DFT results

near-interface Si dangling bond backed by three O, SiO2 on Si0.5Ge0.5(001) strained to Si, 3.6 Å into the amorphous SiO2 from interface 2, total charge 0, reaction: Si• + HF → Si-F + H by r²SCAN+rVV10 (remark: one path at one site in one model; the released atom ends up bonded, not free; more than one step, with one saddle converged; not checked against measurements) → saddle-point energy relative to the neutral dangling bond and HF at infinite separation 0.43 eV
a Si dangling bond (backed by three Si) near the interface of HfSiO4 on Si(001), 0.6 Å into the Si from interface 1, the upper (001) face of Si against HfSiO4, total charge 0, reaction: Si• + HF → Si-F + H by r²SCAN+rVV10 (remark: one path at one site in one model; the released atom ends up bonded, not free; more than one step, with one saddle converged; not checked against measurements) → saddle-point energy relative to the neutral dangling bond and HF at infinite separation 0.59 eV
a Si dangling bond (backed by three O) near the interface of SiO2 on Si(110), 4.3 Å into the amorphous SiO2 from interface 2, total charge 0, reaction: Si• + HF → Si-F + H by LC-ωPBE (remark: one path at one site in one model; the released atom ends up bonded, not free; may include a change elsewhere in the stack; not checked against measurements) → saddle-point energy relative to the neutral dangling bond and HF at infinite separation 0.90 eV, total-energy change from separated reactants to separated products -1.04 eV
Si dangling bond (Si₂Ge back-bonds) near the interface of HfO2/SiO2 with Si0.75Ge0.25(001) strained to the Si lattice, 0.4 Å into the Si0.75Ge0.25 from interface 1, the upper (001) face of Si0.75Ge0.25 against SiO2, total charge 0, reaction: among the atoms of Si• + HF, a step that breaks Ge-Si, Hf-F and O-H and forms Si-F and Si-H by LC-ωPBE (remark: one path at one site in one model; a more direct path may be much lower; not checked against measurements) → saddle-point energy relative to the neutral dangling bond and HF at infinite separation 1.26 eV
a Ge dangling bond (backed by three Ge) near the interface of GeO2 on Ge(001), 1.5 Å into the Ge from interface 2, total charge 0, reaction: Ge• + HF → Ge-F + H by HISS (remark: one path at one site in one model; the released atom ends up bonded, not free; more than one step, with one saddle converged; not checked against measurements) → saddle-point energy relative to the neutral dangling bond and HF at infinite separation 1.29 eV
O_3≡Si• defect near the interface of SiO2 on the polar faces of 4H-SiC, 4.6 Å into the amorphous SiO2 from interface 1, the Si face, (0001), of 4H-SiC against SiO2, total charge 0, reaction: Si• + HF → Si-F + H by DFT-HSE06 (remark: one path at one site in one model; the released atom ends up bonded, not free; an end point may not be fully relaxed; more than one step, with one saddle converged; not checked against measurements) → saddle-point energy relative to the neutral dangling bond and HF at infinite separation 0.84 eV
an In dangling bond (backed by two P and one O) near the interface of Al2O3 on In-terminated InP(001), 0.4 Å into the InP from interface 2, the lower cation-terminated (001) face of InP against Al2O3, total charge 0, reaction: among the atoms of In• + HF, a step that breaks In-O, In-O, Al-O and O-H and forms In-O, In-O, In-O and O-H by RPBE (remark: one path at one site in one model; a more direct path may be much lower; not checked against measurements) → saddle-point energy relative to the neutral dangling bond and HF at infinite separation 0.97 eV
unsaturated bond on a Si atom bonded to three C atoms, close to the interface of Al2O3 on 4H-SiC(0001), 0.8 Å into the 4H-SiC from interface 1, the Si face, (0001), of 4H-SiC against Al2O3, total charge 0, reaction: Si• + HF → Si-F + H by LC-ωPBE (remark: one path at one site in one model; a route with other bond changes is lower; not checked against measurements) → saddle-point energy relative to the neutral dangling bond and HF at infinite separation 0.75 eV
In dangling-bond defect (two In–As back bonds, one In–O) in the interfacial region of HfO2 on In-terminated InAs(001), 0.3 Å into the InAs from interface 1, the upper cation-terminated (001) face of InAs against HfO2, total charge 0, reaction: In• + HF → In-F + H by DFT-HSE06 (remark: one path at one site in one model; the released atom ends up bonded, not free; not checked against measurements) → saddle-point energy relative to the neutral dangling bond and HF at infinite separation 0.57 eV, FS energy referenced to the separated reactants, neutral dangling bond and gas-phase HF -0.28 eV, total-energy change from separated reactants to separated products 1.03 eV